With optPBE-vdW, we obtain for spinel magnesium orthosilicate (biaxially strained by -2.4% in the (001) plane) an energy relative to the unstrained cell of 13.60 meV/atom and a mean in-plane stress, positive in tension of -9.538 GPa.